transition-state theory on ωB97M-V//r2SCAN+rVV10 predicts that the reaction O-[C5H15N2Si]* + Hf(NMe2)4 → O-Hf(NMe2)3* + [C5H15N2Si]NMe2 (Hf(NMe2)4 = tetrakis(dimethylamido)hafnium) at a full inhibitor layer of tris(dimethylamino)(methyl)silane (bound by SiMe(NMe2)3 + H* → SiC5H15N2* + C2H7N; 1.4 per nm²), less one molecule per cell, on amorphous SiO2 with 4.1 OH per 100 Å² of surface (1.45 nm² slab cell, gas phase at 10 Pa) (remark: not checked against measurements; one patch of a glass that a learned potential made; the slab has a lower form; with estimated vibrations) has a log10 of the rate constant from the adsorbed state in s⁻¹ at 250 °C of -6.4. r2SCAN ΔSCF on HSE06 geometries gives a Si atom (bonded to 4 O at 1.57 to 1.74 Å; 2.4 Å from the defect's centre; 2.2 Å into the amorphous SiO2 from the interface) at interstitial H (charge +1; 3.0 Å into the amorphous SiO2 from the interface) in a stack of SiO2 on Si0.75Ge0.25(110) strained to Si (remark: atoms' shifts narrowly missed their lab check; one small model of the interface; the frozen core made Si's shifts 12% too large in test molecules) a Si 2p BE shift vs. the same atom without the defect of 1.46 eV. HSE06 on r2SCAN geometries predicts that substitutional In on the Si site at the Si-core 30° Shockley partial in the basal plane of silicon carbide (P6_3mc, hexagonal) (4H polytype, Burgers vector 1/3⟨1-100⟩, line along ⟨11-20⟩, glide plane (0001), core structure: glide set, with its core atoms paired along the line, one defect per 12.3 Å of line) (remark: not checked against measurements) has an equilibrium charge state q at the dislocation core for EF = E_VBM + Eg/2 of -1 e, an equilibrium charge state q in the bulk for EF = E_VBM + Eg/2 of -1 e, a charge transition level ε(+1/-1) at the dislocation core, relative to the bulk VBM of 1.25 eV and a (0/-1) transition level above the bulk valence band maximum for the defect in bulk material of 0.37 eV. CCSD(T)//ωB97X-D3(BJ) predicts that gaseous SeH (name: selenium monohydride) (remark: not checked against measurements) has a first vertical ionization energy of 9.76 eV, an adiabatic ionization energy of 9.75 eV, a vertical electron affinity of 2.12 eV and a first VDE of the corresponding monoanion of 2.12 eV. scalar-relativistic r2SCAN predicts that an isolated Al⁰–Xe⁰ atom pair (spin-polarized (unrestricted), lowest state found) has a 2M_S at R = 3.25 Å of 1 and a 2M_S at R = 3.5 Å of 1. HSE06 predicts that the complex formed by N on a lattice site and a Ge vacancy in diamond-cubic germanium (Fd-3m, cubic) (μ_tot(q = -1) = 0 μB, μ_tot(q = -2) = 1 μB) (remark: the spin is unsure; other motions may carry the capture; depends on the cell's size; such barriers missed their lab check, and real ones can be far lower) has a ΔEb for h⁺ capture (Marcus), initial charge state -2 of 0.33 eV. binary-encounter-Bethe (BEB) theory on Hartree-Fock orbitals with an ωB97M-V threshold gives gaseous Ta(NtBu)(OH) (name: (tert-butylimido)(hydroxo)tantalum) (remark: not checked against measurements; Hartree-Fock's electronic state may differ from DFT's; spin-contaminated) a total electron ionization cross section at 50 eV of 18.7 Å², a total electron ionization cross section at 70 eV of 19.7 Å², a total electron ionization cross section at 100 eV of 19.1 Å², a total electron ionization cross section at 200 eV of 15.2 Å², a total electron ionization cross section at 500 eV of 8.92 Å² and a total electron ionization cross section at 1000 eV of 5.42 Å². PBEsol ΔSCF on HSE06 geometries gives an As atom (bonded to 4 In at 2.63 to 2.65 Å; 8.2 Å into the InAs from the interface) in a stack of HfO2/In-terminated InAs(001) (remark: atoms' shifts narrowly missed their lab check; one small model of the interface) an As 3d binding energy shift relative to the average inside the InAs layer of 0.00 eV, an As 3d XPS shift (initial-state part, referenced to the average peak position inside the InAs) of 0.00 eV and a final-state (relaxation) component of the As 3d chemical shift referenced to the mean peak position inside the InAs of 0.00 eV.